Computed values

crystal & case & method & remark & adsorption energy before reaction (negative if bound) [eV] & reaction energy (from the separated reactants to the separated products) [eV] & reaction energy (from the separated reactants to the separated products, at the best site found) [eV] & reaction energy (from the separated reactants to the adsorbed products, before desorption) [eV] & desorption energy of the gaseous product [eV] \\
\hline
Cl-terminated α-cristobalite SiO$_{2}$(101) (4.9 Cl nm⁻²) & etch step (*O)SiCl3 + HCl(g) → *OH + SiCl4(g) (HCl breaking the last Si-O back bond; once the site has reacted with 2 HCl), 1.63 nm² cell & rev-vdW-DF2//r2SCAN+rVV10 & not checked against measurements & -0.21 & 0.39 & 0.35 & 0.04 & 0.35 \\